Within r²SCAN-D4//ωB97X-D3(BJ), the gas-phase silylation Ti(N(CH3)2)2Cl2 + SiH4 → Ti(N(CH3)2)2(SiH3)Cl + HCl (remark: not checked against measurements; the saddle lies below the separated products) is found to have an activation enthalpy at 298 K relative to the separated reactants on the singlet surface of 177.2 kJ mol⁻¹.

Within r²SCAN-D4//PBE0-D3(BJ), the gas-phase reaction Ir(C5Me5)(chd) + NH3 → Ir(NH2)(chd) + C5Me5H (chd: 1,3-cyclohexadiene) (remark: not checked against measurements; the saddle lies below the separated products; the barrier from the reactants' complex may be much higher) is found to have an enthalpy of activation, ΔH‡, at T = 298 K for a single step, with separated reactants as the zero of enthalpy of 147.1 kJ mol⁻¹.

the gas-phase reaction MoCl4 + NH3 → MoCl3(NH2) + HCl was studied in r²SCAN-D4//PBE0-D3(BJ) (remark: not checked against measurements; the saddle lies below the separated products; the barrier from the reactants' complex may be much higher), where its enthalpy of activation, ΔH‡, at T = 298 K for a single step, with separated reactants as the zero of enthalpy equals 50.1 kJ mol⁻¹.

the gas-phase protolysis MoH2Cp2 + HCOOH → MoH(HCOO)Cp2 + H2 was studied in r²SCAN-D4//ωB97X-D3(BJ) (remark: the same calculation in ωB97M-V missed its lab check on activation energies), where its activation enthalpy at 298 K relative to the separated reactants on the singlet surface equals 124.1 kJ mol⁻¹.

the gas-phase reaction TiCp(NMe2)3 + H2 → TiCpH(NMe2)2 + HNMe2 was studied in PBE0-D3(BJ) (remark: not checked against measurements), where its enthalpy of activation, ΔH‡, at T = 298 K for a single step, with separated reactants as the zero of enthalpy equals 111.1 kJ mol⁻¹ and its entropy change from separated reactants to the transition state of one step (298 K, 1 bar) equals -138 J/(mol K).

Within ωB97M-V//PBE0-D3(BJ), the gas-phase reaction InH2Me → InH + CH4 (remark: not checked against measurements) is found to have a ΔH‡ (298 K), one step of 245.4 kJ mol⁻¹, a Gibbs activation energy of the one-step reaction at 298 K and 1 bar of 245 kJ mol⁻¹, a Gibbs activation energy of the one-step reaction at 500 K and 1 bar of 244 kJ mol⁻¹ and a Gibbs activation energy of the one-step reaction at 700 K and 1 bar of 243 kJ mol⁻¹.

Within PBE0-D3(BJ)//ωB97M-V, the gas-phase reaction Zr(NHMe)4 → ZrH(NHMe)3 + HN=CH2 (remark: not checked against measurements; the saddle lies below the separated products) is found to have a ΔH‡ (298 K), one step of 170.2 kJ mol⁻¹.

the gas-phase reaction SiI3OCH3 → SiHI3 + HCHO was studied in r²SCAN-D4//PBE0-D3(BJ) (remark: the same calculation in ωB97M-V missed its lab check on main-group barriers), where its enthalpy of activation at 298 K for a single step equals 307.2 kJ mol⁻¹.

Within CCSD(T)//PBE0-D3(BJ), the gas-phase reaction Lu(NMe2)3 → LuH(NMe2)2 + MeN=CH2 (remark: not checked against measurements; the saddle lies below the separated products) is found to have a ΔH‡ (298 K), one step of 98.0 kJ mol⁻¹.

Within PBE0-D3(BJ)//ωB97X-D3(BJ), the gas-phase reaction of RhCl(PF₃) with CH₃CH₂I giving the oxidative-addition product Rh(C₂H₅)ClI(PF₃) (remark: the same calculation in ωB97M-V missed its lab check on activation energies; backside and radical paths weren't searched) is found to have an activation enthalpy ΔH‡ at 298 K for the triplet pathway from isolated reactants of 1.3 kJ mol⁻¹.

Within PBE0-D3(BJ), the gas-phase reaction Nb(NtBu)(NEt2)3 + NH3 → Nb(NtBu)(NH2)(NEt2)2 + HNEt2 (remark: not checked against measurements; the barrier from the reactants' complex may be much higher) is found to have an enthalpy of activation, ΔH‡, at T = 298 K for a single step, with separated reactants as the zero of enthalpy of 28.0 kJ mol⁻¹ and an entropy change from separated reactants to the transition state of one step (298 K, 1 bar) of -178 J/(mol K).

the gas-phase reaction of Zn(C₂H₅)₂ with (CH₃)₂NNH₂ to form Zn(CH₃N(CH₃)NH)(C₂H₅) by proton transfer and C₂H₆ elimination was studied in PBE0-D3(BJ)//ωB97X-D3(BJ) (remark: the same calculation in ωB97M-V missed its lab check on activation energies), where its activation enthalpy at 298 K relative to the separated reactants on the singlet surface equals 79.7 kJ mol⁻¹.

Within ωB97M(2)//PBE0-D3(BJ), the gas-phase reaction Al(CH3CH(CH2)CH3)2Br → Al(CH3CH(CH2)CH3)(CH3)Br + CH3CHCH2 (remark: the same calculation in ωB97M-V missed its lab check on main-group barriers) is found to have an enthalpy of activation at 298 K for a single step of 154.8 kJ mol⁻¹.

the gas-phase reaction MoHCl3(PMe3)2 → MoCl2(PMe3)2 + HCl was studied in PBE0-D3(BJ) (remark: not checked against measurements; the products need a change of spin), where its ΔH‡ (298 K), one step equals 181.0 kJ mol⁻¹ and its one-step activation entropy at 298 K and 1 bar equals 11 J/(mol K).

the gas-phase reaction Hf(OtBu)4 → Hf(OH)(OtBu)3 + Me2C=CH2 was studied in r²SCAN-D4//PBE0-D3(BJ) (remark: not checked against measurements), where its ΔH‡ (298 K), one step equals 226.6 kJ mol⁻¹.

the gas-phase reaction Sb(OEt)3 + NH3 → Sb(NH2)(OEt)2 + EtOH was studied in ωB97M-V//PBE0-D3(BJ) (remark: not checked against measurements; the barrier from the reactants' complex may be much higher), where its enthalpy of activation, ΔH‡, at T = 298 K for a single step, with separated reactants as the zero of enthalpy equals 73.8 kJ mol⁻¹, its one-step free-energy barrier at T = 298 K and p = 1 bar, measured from the isolated reactants equals 125 kJ mol⁻¹, its one-step free-energy barrier at T = 500 K and p = 1 bar, measured from the isolated reactants equals 159 kJ mol⁻¹ and its one-step free-energy barrier at T = 700 K and p = 1 bar, measured from the isolated reactants equals 193 kJ mol⁻¹.

Within PBE0-D3(BJ), the gas-phase reaction AsH2(NH2) → AsH + NH3 (remark: not checked against measurements; the products need a change of spin) is found to have a ΔH‡ (298 K), one step of 190.2 kJ mol⁻¹ and a one-step activation entropy at 298 K and 1 bar of 2 J/(mol K).

the gas-phase reaction WO2F2 + H2 → WO2HF + HF was studied in r²SCAN-D4//PBE0-D3(BJ) (remark: not checked against measurements), where its enthalpy of activation, ΔH‡, at T = 298 K for a single step, with separated reactants as the zero of enthalpy equals 133.2 kJ mol⁻¹.

Within CCSD(T)//PBE0-D3(BJ), the gas-phase reaction P(OiPr)3 + NH3 → P(NH2)(OiPr)2 + iPrOH (remark: not checked against measurements; the barrier from the reactants' complex may be much higher) is found to have an enthalpy of activation, ΔH‡, at T = 298 K for a single step, with separated reactants as the zero of enthalpy of 215.2 kJ mol⁻¹.

the gas-phase abstraction Ir(EtCp)(cod) + CH3 → Ir(cyclo[CH2CH2CHCHCH2CHCHCH])(EtCp) + CH4 (cod: 1,5-cyclooctadiene) was studied in ωB97M-V//ωB97X-D3(BJ) (remark: this method missed its lab check on activation energies), where its ΔH‡ (298 K, doublet path, vs. separated reactants) equals 35.7 kJ mol⁻¹.

Within r²SCAN-D4//ωB97X-D3(BJ), the gas-phase reaction CoCp(CO)2 + Si(NH2)4 → Co(NH2)(CO)2 + Si(NH2)3(cyclo[CHCHCHCHCH]) (second reactant: a molecular model of an amino group; surface modeled: silicon nitride) (remark: not checked against measurements; the saddle lies below the separated products; another of the model's groups binds in the highest saddle, which may lie too low) is found to have an activation enthalpy at 298 K relative to the separated reactants on the singlet surface of 179.6 kJ mol⁻¹.

Within CCSD(T)//PBE0-D3(BJ), the gas-phase reaction MoBr4 + NH3 → MoBr3(NH2) + HBr (remark: not checked against measurements; the barrier from the reactants' complex may be much higher) is found to have an enthalpy of activation, ΔH‡, at T = 298 K for a single step, with separated reactants as the zero of enthalpy of 62.9 kJ mol⁻¹.

the gas-phase reaction MoOF4 + cyclo[OSiH2OSiH2] → MoO(OSiH2OSiH2F)F3 (second reactant: a molecular model of a siloxane ring of two Si; surface modeled: silica) was studied in CCSD(T)//ωB97X-D3(BJ) (remark: not checked against measurements; its basis overbinds saddles with such heavy atoms, so the barrier is probably too low), where its activation enthalpy at 298 K relative to the separated reactants on the singlet surface equals -41.5 kJ mol⁻¹.

Within r²SCAN-D4//PBE0-D3(BJ), the gas-phase reaction Co(EtCp)2 + H2O → Co(EtCp)(OH) + EtCpH (remark: not checked against measurements; the saddle lies below the separated products; a ground state's spin is unsure; the products need a change of spin; the barrier from the reactants' complex may be much higher) is found to have an enthalpy of activation, ΔH‡, at T = 298 K for a single step, with separated reactants as the zero of enthalpy of 94.0 kJ mol⁻¹.

the gas-phase oxidative addition Pt(acac)2 + H2O → PtH(acac)2(OH) (acac: acetylacetonate) was studied in PBE0-D3(BJ)//ωB97X-D3(BJ) (remark: the same calculation in ωB97M-V missed its lab check on activation energies), where its activation enthalpy at 298 K relative to the separated reactants on the singlet surface equals 195.0 kJ mol⁻¹.

the gas-phase reaction P(OEt)3 → PH(OEt)2 + MeCHO was studied in CCSD(T)//PBE0-D3(BJ) (remark: not checked against measurements), where its ΔH‡ (298 K), one step equals 265.7 kJ mol⁻¹.

Within PBE0-D3(BJ), the gas-phase reaction In(NiPr2)3 → InH(NiPr2)2 + iPrN=CMe2 (remark: not checked against measurements) is found to have a ΔH‡ (298 K), one step of 126.5 kJ mol⁻¹ and a one-step activation entropy at 298 K and 1 bar of -17 J/(mol K).

the gas-phase reaction WCl5 + H2O → WCl4(OH) + HCl was studied in PBE0-D3(BJ) (remark: not checked against measurements; spin-orbit coupling is treated only roughly; the barrier from the reactants' complex may be much higher), where its enthalpy of activation, ΔH‡, at T = 298 K for a single step, with separated reactants as the zero of enthalpy equals 9.0 kJ mol⁻¹ and its entropy change from separated reactants to the transition state of one step (298 K, 1 bar) equals -145 J/(mol K).

Within PBE0-D3(BJ)//ωB97X-D3(BJ), the gas-phase abstraction Co(tmeda)Cl2 + CH3 → Co(tmeda)Cl + CH3Cl (tmeda: tetramethylethylenediamine) (remark: the same calculation in ωB97M-V missed its lab check on activation energies) is found to have an activation enthalpy ΔH‡ at 298 K for the triplet pathway from isolated reactants of 88.7 kJ mol⁻¹.

Within PBE0-D3(BJ), the gas-phase reaction BiH2(OH) → BiH + H2O (remark: not checked against measurements; the products need a change of spin) is found to have a ΔH‡ (298 K), one step of 149.8 kJ mol⁻¹ and a one-step activation entropy at 298 K and 1 bar of 2 J/(mol K).

Within ωB97M-V//ωB97X-D3(BJ), the gas-phase abstraction Ru(C2H5)Cp(CO)2 + H → Ru(CH3CH)Cp(CO)2 + H2 (remark: this method missed its lab check on activation energies) is found to have a ΔH‡ (298 K, doublet path, vs. separated reactants) of 13.3 kJ mol⁻¹.

Within r²SCAN-D4//PBE0-D3(BJ), the gas-phase reaction PH2(OSiMe3) → PH + SiMe3(OH) (remark: not checked against measurements; the products need a change of spin) is found to have a ΔH‡ (298 K), one step of 259.7 kJ mol⁻¹.